Calculated properties

Compound, Space group, System, Functional, Remark, Result, experimental value
Ag8NbP7N16, P-4, -, r2SCANh, -, formation energy from the elements -0.22 eV/atom, -
Cl1 Cu7 Li1 Mo3 O20, Pm, -, HSE06, -, cell volume per atom 13.5 Å³/atom, -
Cu15 S32 Sn8 Tl1 Zn8, P-4, -, r2SCANh, -, cell volume per atom 20.3 Å³/atom, -
Ag2 Cd1 O4, Fd-3m, -, r²SCAN, -, formation energy from the elements -0.25 eV/atom, -
Al1 B2 In1 O6, R-3, -, r²SCAN, -, bulk modulus B0 199 GPa, -
orthorhombic SrCuO2, -, -, "r2SCAN, with faces that a learned potential relaxed and DFT didn't", -, "nanoparticle formation energy ΔEf at a size of 5 nm, using slab models relaxed only with a machine-learned interatomic potential -1.832 eV/atom", -
B3 Nb2 Sn1, Cmmm, -, r²SCAN, -, cell volume per atom 12.7 Å³/atom, -
B1 Pd2 Pt1, Pnma, -, r²SCAN, −1.63 eV and −1.30 eV on other faces, E_ads(S) from r2SCAN -1.67 eV, -
rock-salt TiN, Fm-3m, -, PBEsol, -, shear elastic modulus 202 GPa; Young's modulus (Y) 497 GPa, "shear modulus 173 GPa (Brillouin scattering), Young's modulus 440 GPa"
Ir3 Mn1, P63/mmc, -, r²SCAN, -, calculated density 18.87 g/cm³; energy above the convex hull of competing phases 53 meV per atom; cohesion energy 6.33 eV/atom; total density of states (TDOS) at EF 0.95 per eV per atom, -
N1 Pb1 Sr3, Pm-3m, -, r²SCAN, -, calculated density 5.54 g/cm³; energy above the convex hull of competing phases 6 meV per atom; cohesion energy 3.36 eV/atom; total density of states (TDOS) at EF 0.70 per eV per atom, -
Mo1 N3 Sm1, R3c, (10-14) slab, r²SCAN, -, specific surface energy 1.32 J m-2, -
Cl2 Cs4 Pd1 Te2, Cmmm, "(110) slab, terminated at a different atomic plane", r2SCAN+rVV10, may be polar, specific surface energy 0.40 J m-2, -
Se2 Sn1 Sr1, R-3m, -, DD-r2SCANH with spin-orbit coupling, -, theoretical band-gap energy 1.77 eV, -
alpha-Cr2O3, -, (01-12) slab, r²SCAN, -, "Ead (intact H2, r2SCAN) -0.28 eV", -
Ca1 In16 Na1 Ni16 Pr6, C2/m, -, PBEsol, -, shear elastic modulus 26 GPa; Young's modulus (Y) 72 GPa, -
Al2 As1 Na1 Ru5 Zn2, P4/nmm, -, r²SCAN, -, theoretical band-gap energy 0.00 eV, -
NdTaO4, P21/c, -, "r2SCAN, of the electrons alone, at long wavelengths", -, linear birefringence 0.046; RI 2.159, -
Ba4 Nb6 O19, I23, -, HSE06, -, theoretical minimum direct band gap 2.63 eV, -
C11 Cd8 V16, R-3m, -, r²SCAN, -, cell volume per atom 12.3 Å³/atom, -
ZnIn2SnN4, I-42m, -, HSE06, -, theoretical minimum direct band gap 0.83 eV; theoretical E_gap with SO coupling 0.83 eV, -
Al1 Ru15 Zn2, C2/m, -, r²SCAN, -, cell volume per atom 13.6 Å³/atom, -
Na1 O6 Rh3, Pmm2, -, r²SCAN, the magnetic order is undecided, magnetic moment 0.00 μB per atom, -
B2 Rh2 Sr1, Fddd, "(111) slab, slab: large", RPBE, -, adsorption energy of atomic hydrogen at the GGA-RPBE level -0.61 eV; adsorption energy of atomic nitrogen at the GGA-RPBE level -1.10 eV; RPBE adsorption energy of H relative to that of N 0.49 eV, -
Mg1 Ni2 O4, Cccm, -, r2SCAN+U, -, bulk modulus B0 152 GPa, -
PdGaGeIrTe2, P21/c, "(100) surface, slab: large", the study of adsorption in HSE06+D4 (starting from r2SCAN+rVV10's structures), -, CO adsorption energy (HSE06+D4) -0.88 eV, -
Ba1 Br1 O3 V1, Pnma, -, G0W0@r2SCAN (with r2SCAN's spin-orbit coupling added), -, "theoretical direct bandgap Eg,dir (G0W0 with SOC) 4.85 eV; theoretical energy difference between the lowest direct and fundamental quasiparticle gaps (G₀W₀ including spin–orbit coupling) 0.00 eV", -
Fe1 Ni3 Si4, R3, -, r²SCAN, -, magnetic moment 0.00 μB per atom, -
Ge5 Ir8 Li3, Pm-3m, -, PBEsol, -, formation energy from the elements -0.33 eV/atom, -
Ba1 O9 Te3, P21/m, (10-1) slab, "HSE06, as a correction to r2SCAN", -, HSE06 electron affinity 2.88 eV; HSE06 ionization potential of the most stable surface 6.32 eV, -
Be2 S1 Se3 Zn2, C2, -, "HSE06 with spin-orbit coupling where it matters, averaged at 300 K, over all directions", -, HSE06 mean hole effective mass mh* 0.57 m_0, -
Ni23Ge6Te4, Amm2, "(001) surface, no spin", r2SCAN+rVV10, -, specific surface energy 0.41 J m-2, -